With DFT-r2SCAN, we obtain for Si substituting for Ru at the coincidence interface of RuAl(110) with Si-terminated 3C-SiC(111) (most stable site, one solute atom per 1.64 nm², matched at 13:20 surface cells, rotated by 16.1°, SiC strained by 0.8% and -1.3%) (remark: an idealized interface, with no sites tried inside the SiC; the host has moments that may be an artifact) a solute-to-nearest-Al distance for the Si solute of 2.52 angstrom, a solute-to-nearest-Ru distance for the Si solute of 2.52 angstrom, a nearest Si neighbour distance from the Si solute of 2.78 angstrom, a solute-to-nearest-C distance for the Si solute of 3.46 angstrom, a net Bader charge of the Si solute of -0.61 e and a m_Hirshfeld of the Si solute of 0.00 μ_B.
With DFT-r2SCAN, we obtain for Si substituting for Sc at the coincidence interface of Al3Sc(111) with N-terminated WC-type TaN(0001) (most stable site, one solute atom per 0.87 nm², matched at 1:4 surface cells, rotated by 0°, TaN strained by -1.6% and -1.6%) (remark: an idealized interface, with no sites tried inside the TaN) a solute-to-nearest-Al distance for the Si solute of 2.59 angstrom, a solute-to-nearest-N distance for the Si solute of 3.52 angstrom, a net Bader charge of the Si solute of -1.70 e and a Voronoi volume of the Si solute of 16.2 Å³.